{"formula": "ScWCr4", "sg": "F-43m", "xc": "r²SCAN", "remark": "metallic, and in good metals electrons carry most of the heat", "B/G": 2.64, "longitudinal sound velocity [km s⁻¹]": 6.20, "sound velocity v_T (shear mode) [km s⁻¹]": 3.11, "Debye sound velocity v_D [km s⁻¹]": 3.49, "θ_Debye [K]": 435, "κ_ph,min [W/m-K]": 1.2}